1. Rb6Na4Cu2BiSb3 in #166: r²SCAN+rVV10 net magnetization 0.00 Bohr magnetons per atom
2. MgMo3F20 in #14: r²SCAN+U+rVV10 net magnetization 0.00 Bohr magnetons per atom
3. Ge7As6 in C2/m: r²SCAN net magnetization 0.00 Bohr magnetons per atom
4. Ac3Cu4Si4 in #115: r²SCAN net magnetization 0.00 Bohr magnetons per atom
5. Ba31CaTi7SiN32 in #1: r²SCANh net magnetization 0.00 Bohr magnetons per atom
6. Hf2O2SeS in #4: r²SCAN net magnetization 0.00 Bohr magnetons per atom
7. KMg6Hf11Cd3ZnB30 in #157: r²SCAN net magnetization 0.00 Bohr magnetons per atom
8. Au7Hg in I4/mmm: revTPSS net magnetization 0.00 Bohr magnetons per atom
9. Yb2Zr4Nb4C9 in #166: r²SCAN net magnetization 0.00 Bohr magnetons per atom
10. Cs4RbTh10Ga24 in #25: r²SCAN+rVV10 (remark: the magnetic order is undecided) net magnetization 0.02 Bohr magnetons per atom
11. Pt3CuAg2 in P-31m: r²SCAN net magnetization 0.00 Bohr magnetons per atom
12. CsLiS in #129: r²SCAN+rVV10 net magnetization 0.00 Bohr magnetons per atom
13. Bi3Ge5PoO15(BO3) in #1: r²SCANh net magnetization 0.00 Bohr magnetons per atom
14. Ti3Hg4B4 in #164: r²SCAN net magnetization 0.00 Bohr magnetons per atom
15. CuBSeS in #33: r²SCAN net magnetization 0.00 Bohr magnetons per atom
16. Cu2GeO3 in Cc: r²SCAN net magnetization 0.00 Bohr magnetons per atom
17. Cs2Ba2SrO4 in #166: r²SCAN+rVV10 net magnetization 0.00 Bohr magnetons per atom
18. TiNb2Mo2Tc2 in I4/mmm: r²SCAN net magnetization 0.00 Bohr magnetons per atom
19. Ni2Ir in #71: r²SCAN net magnetization 0.81 Bohr magnetons per atom
20. La2YMgO5Cl in P21/c: r²SCAN+rVV10 net magnetization 0.00 Bohr magnetons per atom
21. Sr(NO3)2 in P21/c: r²SCAN+rVV10 net magnetization 0.00 Bohr magnetons per atom
22. PbGeClF3 in #198: r²SCAN+rVV10 net magnetization 0.00 Bohr magnetons per atom
23. KLaFe2Co2As4 in #115: r²SCAN net magnetization 0.00 Bohr magnetons per atom
24. BaPbO2 in #15: r²SCAN+rVV10 net magnetization 0.00 Bohr magnetons per atom
25. BaSr2As2 in #164: r²SCAN net magnetization 0.00 Bohr magnetons per atom
26. TiNb2WMoTc2 in #62: r²SCAN net magnetization 0.00 Bohr magnetons per atom
27. TiMoGa2Ge2 in #22: r²SCAN net magnetization 0.00 Bohr magnetons per atom
28. Rb2SrB3CN2 in #5: r²SCAN+rVV10 net magnetization 0.00 Bohr magnetons per atom
29. Zr3Ta6PbSnC7 in #156: r²SCAN (remark: the magnetic order is undecided) net magnetization 0.02 Bohr magnetons per atom
30. Li2H4TeO6 in #15: r²SCAN+rVV10 net magnetization 0.00 Bohr magnetons per atom
31. BaIr2Al2 in #129: r²SCAN+rVV10 net magnetization 0.00 Bohr magnetons per atom
32. stillwellite-type BaBAsO5: r²SCAN net magnetization 0.00 Bohr magnetons per atom